Computed values

Within DFT-r2SCAN, P at an interstitial site (P_i) in tantalum disilicide (TaSi2) (P6222) (p(P2) = 1 bar, compound formation neglected) (remark: not checked against measurements) is found to have a log10 of the solubility in P atoms per host atom (100 °C) of -48.4, a log10 of the solubility in P atoms per host atom (400 °C) of -29.2 and a log10 of the solubility in P atoms per host atom (800 °C) of -20.2.